At the HSE06+D3(BJ) level, Cl on S's site with added H near the interface of amorphous HfO2 on monolayer MoS2 (within 1L MoS2, 1.3 Å away from interface no. 1) (remark: one site in one model; shallow levels aren't counted) shows a stable charge with the Fermi level at the VBM of monolayer MoS2 of 2 e and a stable charge with the Fermi level at the CBM of monolayer MoS2 of 0.00 e.